{"compound": "NaNiVO4", "space_group": "#63", "method": "GGA-PBE", "mean atomic volume [Å³ per atom]": 11.8}
{"compound": "BaZrAu4Al4", "space_group": "#99", "system": "external pressure of 2 GPa", "method": "GGA-PBE", "mean atomic volume [Å³ per atom]": 20.3}
{"compound": "PbSnS2", "space_group": "P21/m", "method": "vdW-DF2", "mean atomic volume [Å³ per atom]": 29.4}
{"compound": "Ga2AsSb", "space_group": "#156", "system": "(0001) plane strained biaxially by +1%", "method": "GGA-PBE", "mean atomic volume [Å³ per atom]": 27.3}